First-principles data

C₃H₅AuFN (P2₁/m, #11) by rVV10 (remark: without LO-TO splitting) => highest Γ-point phonon frequency 3060 1/cm
Au₇Cu₂ (P3̄1m, #162) by SevenNet-l3i5 (machine-learned potential) (remark: without LO-TO splitting) => highest Γ-point phonon frequency 160 1/cm
GaAlPSb (P3m1, #156), [0001]–[112̄0] shear strain: +1.12% by r2SCAN meta-GGA (remark: without LO-TO splitting) => highest Γ-point phonon frequency 423 1/cm
Sr2FeCuP2 (P-6m2) by PET-OMat-S (machine-learned potential) (remark: not the ground state; without LO-TO splitting) => highest Γ-point phonon frequency 293 1/cm